SrPb₂Bi [P4/mmm] by r2SCAN+rVV10 => density 9.44 g/cm³, energy above competing phases 28 meV/atom, cohesive energy 3.14 eV/atom, states at Fermi level 0.61 per eV per atom